First-principles data

| formula | symmetry | functional | result |
|---|---|---|---|
| alluaudite-type KCu$_4$(AsO$_4$)$_3$ | - | r2SCAN meta-GGA | hole mass (along c) 1.9 m_e; hole mass (normal to the bc plane) 17 m_e; hole mass (along b) 44 m_e |
| La$_3$Ga$_2$CrO$_9$ | P$\bar{3}$m1, #164 | r²SCAN+U | hole mass (in the ab plane) 4.1 m_e; hole mass (along c) 5.2 m_e |